According to PBEsol ΔSCF on r2SCAN+rVV10 geometries, a surface Hf atom (bonded to 6 O, and to N of the adsorbate; 1.1 Å below the adsorbate-free surface's top heavy atom) beside intact adsorbed HNMe2 on pristine monoclinic HfO$_{2}$(-111) (surface coverage 0.76 nm⁻²) (remark: its lab check passed, but had no case like this; its calibration, in a metal, may not carry over; less sure for a transition metal in a compound) has a Hf 4f7/2 BE (vs. E$_{vac}$ of the adsorbate-free surface, one-point calibration to experiment) of 21.40 eV.